{"formula": "amorphous In-Ga-Zn-O (In:Ga:Zn = 4:1:1)", "case": "O atom (bonded to 3 In and 1 Zn; 2.62 Å from the defect) at an O vacancy (charge +2; the missing O was bonded to 3 In; nearest metals In at 2.3 Å, In at 2.5 Å, In at 2.8 Å, In at 3.0 Å and In at 3.1 Å)", "xc": "r²SCAN", "remark": "not checked against measurements; a learned potential made the glass; without the cell's charged background, about 0.2 eV higher per unit of positive charge; with the core hole its sign may differ", "ΔEB(O 1s, initial state) with respect to the pristine-film O average [eV]": 0.64, "initial-state oxygen 1s core-electron binding energy minus that of the same atom without the defect [eV]": 0.42}
{"formula": "fluorinated (-111) surface of monoclinic HfO₂ with 18.3 F atoms per nm²", "case": "reaction Hf* + 4 F* + 4 HCOOH(g) → Hf vacancy + Hf(HCOO)4(g) + 4 HF(g) at a top Hf atom (originally bonded to 6 F; already out on the surface, 6.3 Å from its lattice site), rebuilt surface structure, A_cell = 1.31 nm²", "xc": "HSE06-D3(BJ)//r2SCAN+rVV10", "remark": "r2SCAN+rVV10 missed its lab check on which materials etch; the last uptake includes an O atom's return to its site; the surface has many rebuilt forms, and lower ones may exist; the surface is metastable, as it has a lower form", "energy change of the overall reaction per etched atom [eV]": 3.20}
{"formula": "substrate-free TiO₂ film (tetragonal rutile, P42/mnm) with (001) orientation and 10 layers of cations", "case": "2×2 slab model with a 84 Å² cross section, 8 HF added to each of its two faces", "xc": "r2SCAN+rVV10", "remark": "not checked against measurements; sensitive to the arrangement of H", "average Bader charge on the cations of cation plane 1, counting from the surface of higher vacuum energy [e]": 2.40, "average Bader charge on the cations of cation plane 2, counting from the surface of higher vacuum energy [e]": 2.38, "average Bader charge on the cations of cation plane 3, counting from the surface of higher vacuum energy [e]": 2.36, "average Bader charge on the cations of cation plane 4, counting from the surface of higher vacuum energy [e]": 2.37, "average Bader charge on the cations of cation plane 5, counting from the surface of higher vacuum energy [e]": 2.37, "average Bader charge on the cations of cation plane 6, counting from the surface of higher vacuum energy [e]": 2.37}
{"formula": "GaInO₄Zn", "sg": "R3m", "case": "vanadium-for-Ga substitution, ordered host, 1×10²⁰ defects per cm³ in charge state +2, excluding free-carrier scattering", "xc": "r2SCAN + T-matrix and Boltzmann transport", "remark": "this method missed its lab check on dopants that give free carriers; the defect's scattering is probably a little low; the real, disordered material conducts heat much less well", "mode-averaged phonon-defect scattering rate at 0.5 THz with only the interatomic force constants (IFCs) perturbed [ns⁻¹]": 0.0089}